Simulation summary

InYGe [Cmcm] / DFT (r2SCAN) / calculated E_g: 0.00 eV
Zr₂CuLaN₄ [Cmcm] / hybrid DFT (HSE06) / calculated E_g: 0.88 eV
Sn₃Zn₄AgSr₂ [P-4m2] / DFT (r2SCAN) / abs. cross section per particle volume (small sphere in water, 400–700 nm): 12 μm²/μm³ / abs. cross section per particle volume (small sphere in water, 700–1350 nm): 7.0 μm²/μm³
AlIn₃Sr₃ [C2/m] / DFT (r2SCAN) / E_form: -0.51 eV per atom